Calculated properties

According to r2SCAN, a free-standing 1.24 nm thick (111) film of Cu (Fm-3m) (6 atomic layers, with 9 O atoms/nm² adsorbed in an ordered layer on the top face) (remark: magnetic here, unlike the bulk, perhaps spuriously) has a z(O) − z(highest film atom) of 1.01 Å and a closest contact distance from adsorbed oxygen to any copper atom of 1.85 Å.
According to r2SCAN, a free-standing 0.67 nm thick (111) film of Ir (Fm-3m) (3 atomic layers, with 7.8 O atoms/nm² adsorbed in an ordered layer on the top face) (remark: magnetic here, unlike the bulk, perhaps spuriously) has a z(O) − z(highest film atom) of 1.25 Å and a closest contact distance from adsorbed oxygen to any iridium atom of 2.03 Å.